DFT results

According to r2SCAN, ScLiAlSn [Pmmm] (on the lattice of ScAgAlSn) has a mean distance to the closest neighbouring atom of 2.976 Å and a mean distance between the lithium site and the 12 closest atoms of 3.017 Å.
At the r2SCAN level, Mo2Ta [P6_3/mmc, #194] shows a mean distance to the closest neighbouring atom of 2.716 Å, a lattice constant a of 5.260 Å, a c lattice constant of 8.502 Å and a mean distance between the molybdenum site and the 6 closest atoms of 2.632 Å.
According to r2SCAN, NiPt2Si3Zr3 [P3m1, #156] (constrained to the Ti3Pt2NiSi3 lattice) has a mean distance to the closest neighbouring atom of 2.454 Å and a mean first-shell distance ⟨R⟩ for the Zr site of 2.611 Å.
At the r2SCAN level, AlAs3In5N3 [P3m1, #156] (+3% shear, axes [0001] and [11-20]) shows a mean distance to the closest neighbouring atom of 2.248 Å, a shortest bond length from N to its first coordination sphere of 1.881 Å and a longest N–X distance (X = first-shell neighbor) of 2.304 Å.
According to r2SCAN, GeLa6S2Te3 [C2/m, #12] (+2.4% strain along the [010] axis, no transverse cell relaxation) has a mean distance to the closest neighbouring atom of 3.069 Å, a shortest bond length from La to its first coordination sphere of 2.994 Å and a longest La–X distance (X = first-shell neighbor) of 3.325 Å.
According to r2SCAN, AsScTi2 [Cmcm, #63] (constrained to the ScZr2As lattice) has a mean distance to the closest neighbouring atom of 2.761 Å and a mean distance between the titanium site and the 10 closest atoms of 3.069 Å.
According to r2SCAN, NaC9H7O7 [P-1, #2] (-1.5% strain along the [001] axis, no transverse cell relaxation) has a mean distance to the closest neighbouring atom of 1.193 Å and a shortest bond length from O to its first coordination sphere of 0.972 Å.
According to r2SCAN, C2GaMo3 [P6_3/mmc, #194] (constrained to the V3GaC2 lattice) has a mean distance to the closest neighbouring atom of 2.145 Å and a mean first-shell distance ⟨R⟩ for the Mo site of 2.076 Å.
At the r2SCAN level, MoO6Y3 [R-3, #148] (+3% biaxial (10-10) strain at constant perpendicular cell length) (remark: doubtful: a missing or small moment may come from starting with too little spin, or none) shows a mean distance to the closest neighbouring atom of 2.158 Å, a shortest bond length from Mo to its first coordination sphere of 1.957 Å and a longest Mo–X distance (X = first-shell neighbor) of 2.230 Å.
At the r2SCAN level, Au2P4Pb3Zn2 [P-3m1, #164] (+3.6% shear, axes [11-20] and [0001]) shows a mean distance to the closest neighbouring atom of 2.611 Å, a shortest bond length from Pb to its first coordination sphere of 3.027 Å and a longest Pb–X distance (X = first-shell neighbor) of 3.627 Å.
According to r2SCAN, Cd3STe2 [Imm2, #44] (-3% biaxial (001) strain at constant perpendicular cell length) has a mean distance to the closest neighbouring atom of 2.599 Å, a shortest bond length from Cd to its first coordination sphere of 2.506 Å and a longest Cd–X distance (X = first-shell neighbor) of 2.780 Å.
At the r2SCAN level, YPt3 [Pm-3m] (on the lattice of YSn3) shows a mean distance to the closest neighbouring atom of 3.322 Å and a mean distance between the platinum site and the 12 closest atoms of 3.322 Å.
According to r2SCAN, Ta5WCo4 [P4/mmm] (on the lattice of Ta5WMo4) has a mean distance to the closest neighbouring atom of 2.780 Å and a mean distance between the cobalt site and the 8 closest atoms of 2.779 Å.
According to r2SCAN, NSc4Si2 [I4/mmm, #139] (constrained to the Sc4Ge2N lattice) has a mean distance to the closest neighbouring atom of 2.377 Å and a mean distance between the silicon site and the 9 closest atoms of 2.948 Å.
At the r2SCAN level, Ni3W [P2_1/m, #11] (constrained to the TaNi3 lattice) shows a mean distance to the closest neighbouring atom of 2.528 Å and a mean distance between the tungsten site and the 12 closest atoms of 2.573 Å.
At the r2SCAN level, η-AuSn4 [Ccce, #68] (+2% biaxial (001) strain at constant perpendicular cell length) shows a mean distance to the closest neighbouring atom of 2.916 Å, a shortest bond length from Sn to its first coordination sphere of 2.916 Å and a longest Sn–X distance (X = first-shell neighbor) of 3.126 Å.